DFT results

Q: What does LAK give for NbPt5Cu2 (space group I4/mmm) (remark: doubtful: it includes the strain energy of another functional's geometry)?
A: The formation energy is -0.4 eV per atom.